DFT results

orthorhombic VHf2TaSi4 (space group #47), under 12 GPa; r2SCAN; distance from vanadium to the furthest atom in its first coordination sphere: 2.490 angstrom; relative volume change: -6.924 %
rhombohedral Mn2V3AlS8 (space group #166); LDA; electronic DOS in a window of about ±0.4 eV centered on the Fermi energy: 0.609 states/eV per atom; spin polarization near the Fermi level: -85.91 %; largest single-site spin moment (m_max): 4.426 μB
monoclinic SrMg4O5 (space group #12), +4.5% biaxial strain parallel to (001); SCAN+rVV10; computed direct band gap: 4.061 eV
Si5Ge3Sn2 (space group Cm), -0.75% uniaxial strain along [001]; HSE06@PBE; computed bandgap energy: 0.61 eV
orthorhombic Sc4TeS2 (space group #63); LDA (remark: doubtful: it includes the strain energy of another functional's geometry); formation energy from the elements: -1.67 eV/atom
monoclinic Y2CuAgSe4 (space group #6), -1.2% biaxial strain parallel to (001); PBEsol (remark: doubtful); conduction-band effective mass: 0.71 m0
tetragonal HfPdCu (space group #107), -1.5% biaxial strain parallel to (110); r2SCAN; volume: 15.6 Å^3/atom
triclinic TeS (space group #1), under 0.5 GPa; PBEsol; volume: 25.3 Å^3/atom
tetragonal ScCd2TaO6 (space group #123); r2SCAN; formation energy from the elements: -2.35 eV/atom
alpha-carbon monoxide (space group #198), uniaxial [001] strain of -2.4%; HSE06+D3 (remark: doubtful: the cells may differ in a second way, such as a distortion that only some of them made, so their differences needn't come from the stated change); computed bandgap energy: 7.98 eV
Pb3HgS2Se2 (space group R3m); SevenNet-0 (machine-learned potential); formation energy from the elements: -0.36 eV/atom
MgGaF5 (space group C2/c), -2.4% biaxial strain in the (100) plane; r2SCAN; computed direct band gap: 6.492 eV
rhombohedral Zr2AuGa3 (space group #166), +2.4% biaxial strain parallel to (11-20); PET-MAD-S 1.6 (machine-learned potential); volume: 17.9 Å^3/atom
BaCo2Ga5 (space group Immm); r2SCAN; formation energy from the elements: -0.31 eV/atom
monoclinic ordered PbS0.625Se0.375 (space group #8), Cm-ordered, unlike-pair fraction 42%; PET-OMat-S (machine-learned potential); Voigt–Reuss–Hill shear modulus: 24.60 GPa; modulus of elasticity (Hill average): 63.01 GPa; ν_H: 0.281; longitudinal wave speed c_L in a polycrystal: 3.265 km/s; v_t (polycrystal): 1.803 km/s; θ_D from the mean sound velocity: 196.5 K
tetragonal Ca2ZrS2Se2 (space group #139), under 2 GPa; r2SCAN; volume: 25.2 Å^3/atom
monoclinic VAu2Ag6 (space group #12); optPBE-vdW (remark: not the ground state); electronic DOS in a window of about ±0.2 eV centered on the Fermi energy: 0.539 states/eV per atom; spin polarization near the Fermi level: 31.98 %; largest single-site spin moment (m_max): 2.261 μB
Sr2FeIr4Ge3 (space group P-4m2), +0.75% uniaxial strain along [110]; PBEsol+DMFT; largest persistent d-electron local moment in the paramagnet: 2.488 μB; maximum equal-time d-shell moment: 2.726 μB
tetragonal BaCu2O2 (space group #141), +2% biaxial strain parallel to (001); rigid-ion Morse (force field) (remark: doubtful: it relaxed to a cell whose proportions differ from the given one's by over 8%); ΔE vs. the undeformed cell: 2.913 meV per atom; average in-plane normal stress (+ tensile, − compressive): 1.383 GPa
triclinic C16H4Cl4N4 (space group #2); HSE06+D3(BJ); computed direct band gap: 2.299 eV
rhombohedral Rb2Sn2O3 (space group #166); PBEsol (remark: without LO-TO splitting); maximum zone-center phonon frequency (no LO-TO splitting): 674 1/cm
rhombohedral In6GaP2Sb5 (space group #160), under 3 GPa; r2SCAN; volume: 30.0 Å^3/atom
hexagonal Nb2SiC (space group #194), -1% biaxial strain parallel to (0001); OFR2; volume: 13.6 Å^3/atom
triclinic C8H14O6S2 (space group #2); rVV10; formation energy from the elements: -0.53 eV/atom